First-principles data

Compound & Space group & Case & Functional & Remark & VBM depth below vacuum [eV] & expt. \\
\hline
ordered BaHf$_{0.125}$Ti$_{0.875}$O$_{3}$ & I4mm & (110) surface, terminated by half a layer of O over Ba$_{4}$Ti$_{4}$O$_{4}$, from the bulk band edges & DFT (r2SCAN) & - & 5.27 & - \\
Ba$_{8}$V$_{7}$O$_{22}$ & C2/m & (001) surface, terminated by Ba over O, from the bulk band edges & hybrid DFT (HSE06) & The ionisation energy lies outside the usual range, so it may be wrong & 2.66 & - \\
Mg$_{4}$VN$_{4}$ & P-1 & (001) surface, terminated by half a layer of Mg over N, from the bulk band edges & DFT (r2SCAN) & - & 3.30 & - \\
K$_{2}$Nd(NO$_{3}$)$_{5}$·2H$_{2}$O & Fdd2 & (010) surface, terminated by H (out of KOH) over H, O, KO (out of KOH), N, 2 O, O, O, O, O, N, NdNO, N, O, O, O, O, 2 O, N, KOH, H, O, O, H, KOH and N, from the bulk band edges & DFT (r2SCAN) & 4f levels left out & 6.15 & - \\
cubic BaCl$_{2}$ & Fm-3m & (111) surface, terminated by Cl over Ba, from the bulk band edges & r2SCAN+rVV10 & - & 7.57 & - \\
cubic PbTiO$_{3}$ & - & (210) surface, terminated by half a layer of PbO over TiO$_{2}$, from the bulk band edges & hybrid DFT (HSE06) & - & 5.85 & PbTiO3 (P4mm): ionisation energy 6.9 eV (valence band maximum relative to vacuum) \\
BaCa$_{6}$O(PO$_{4}$)$_{4}$ & R-3m & (11-20) surface, terminated by 2 Ca over 4 O, from the bulk band edges & hybrid DFT (HSE06) & - & 5.04 & - \\
spinel ZnAl$_{2}$Se$_{4}$ & - & (100) surface, terminated by half a layer of Zn over 2 Se, from the bulk band edges & DFT (r2SCAN) & - & 6.16 & - \\
Gd$_{11}$Y$_{5}$O$_{24}$ & C2 & (21-1) surface, terminated by 3 O over 3 O, 3 O, 3 O and Gd$_{5}$Y, from the bulk band edges & hybrid DFT (HSE06) & - & 6.65 & - \\
Ca$_{2}$Bi$_{2}$O$_{2}$S$_{3}$ & C2/m & (20-1) surface, terminated by S over Bi, from the bulk band edges & hybrid DFT (HSE06) & - & 5.28 & - \\
LiMg$_{2}$RuH$_{7}$ & P6$_{3}$/mmc & (10-11) surface, terminated by MgH$_{3}$ (out of LiMgH$_{3}$) over H (out of MgH$_{2}$), Ru, MgH (out of MgH$_{2}$) and LiMgH$_{3}$, from the bulk band edges & DFT (r2SCAN) & - & 5.69 & - \\
Sr$_{6}$Y$_{2}$Al$_{4}$O$_{15}$ & C2 & (100) surface, terminated by Sr over O, from the bulk band edges & hybrid DFT (HSE06) & - & 3.60 & - \\
Ca$_{5}$CuO$_{6}$ & C2/m & (131) surface, terminated by Ca$_{5}$CuO$_{6}$ over Ca$_{5}$CuO$_{6}$, from the bulk band edges & DFT (r2SCAN) & - & 3.73 & - \\
beta-LaSc$_{3}$(BO$_{3}$)$_{4}$ & R32 & (11-23) surface, terminated by O over half a layer of O, La, half a layer of B, half a layer of O, half a layer of O, BO, half a layer of Sc and O, from the bulk band edges & DFT (r2SCAN) & - & 6.68 & - \\
Ag$_{3}$AsS$_{4}$ & Pmn2$_{1}$ & (010) surface, terminated by 2 S over 2 Ag, from the bulk band edges & DFT (r2SCAN) & - & 5.81 & - \\
NaNbN$_{2}$ & R-3m & (10-17) surface, terminated by half a layer of Na over N, from the bulk band edges & hybrid DFT (HSE06) & - & 3.64 & - \\